{"formula": "thermal ALD of rhodium on Rh(211) from (acetylacetonato)(1,5-cyclooctadiene)rhodium and HCOOH", "case": "doses: 10 Pa for 2 s then 100 Pa for 10 s, with 5 s purges, acac: acetylacetonate, cod: 1,5-cyclooctadiene", "xc": "a mean-field microkinetic model on optB88-vdW//rev-vdW-DF2 (worse than guessing on published processes)", "remark": "this model missed its lab check; every site acts as a step edge in the model; the precursor already loosens a ligand as it lands; the model has no sink for the precursor's carbon, so any that stays limits growth; no growth of Rh, with solid C favoured; that may be false, as this functional puts deposition too far uphill", "net Rh loading per cycle at T = 100 °C [atoms/nm²]": 0.00, "net Rh loading per cycle at T = 200 °C [atoms/nm²]": 0.00}